SiH₃CH₃(ads) on Mo(110) was studied in rev-vdW-DF2 (remark: this method missed its lab check on binding energies; some starts fell apart, so it may be short-lived), where its Gibbs adsorption energy within the harmonic approximation at 200 °C and 10 Pa equals -0.85 eV, its Gibbs adsorption energy within the harmonic approximation at 300 °C and 10 Pa equals -0.59 eV and its Gibbs adsorption energy within the harmonic approximation at 400 °C and 10 Pa equals -0.34 eV.
SiF₃CH₃ on the Mo/Si-terminated (110) surface of tetragonal MoSi₂ was studied in optB88-vdW//rev-vdW-DF2 (remark: the same calculation in rev-vdW-DF2 missed its lab check on binding energies), where its Gibbs adsorption energy within the harmonic approximation at 200 °C and 10 Pa equals 0.68 eV, its Gibbs adsorption energy within the harmonic approximation at 300 °C and 10 Pa equals 0.90 eV and its Gibbs adsorption energy within the harmonic approximation at 400 °C and 10 Pa equals 1.13 eV.
Within r2SCAN+rVV10//rev-vdW-DF2, BH₃(ads) on Ru(0001) (remark: the same calculation in rev-vdW-DF2 missed its lab check on binding energies) is found to have a Gibbs adsorption energy within the harmonic approximation at 200 °C and 10 Pa of -2.15 eV, a Gibbs adsorption energy within the harmonic approximation at 300 °C and 10 Pa of -1.90 eV and a Gibbs adsorption energy within the harmonic approximation at 400 °C and 10 Pa of -1.65 eV.